First-principles data

| compound | space group | functional | result |
|---|---|---|---|
| HfZr2Pt4Ge2Si2 | Immm | PBEsol | density of states within about 0.4 eV of the Fermi level 0.321 states/eV per atom; shear modulus (Hill average) 84.71 GPa; Young's modulus (Hill average) 221.8 GPa; Poisson's ratio (Hill average) 0.309; longitudinal speed of sound in a polycrystal 4.974 km/s; transverse speed of sound in a polycrystal 2.614 km/s |
| Pb5Ge4Si7 | Pm | BEEF-vdW | density of states within about 0.4 eV of the Fermi level 0.223 states/eV per atom |
| Sn3CGe2 | P-4m2 | r²SCAN-L | density of states within about 0.4 eV of the Fermi level 0.138 states/eV per atom |
| WMoSi4C6 | P3m1 | rSCAN | density of states within about 0.4 eV of the Fermi level 0.294 states/eV per atom |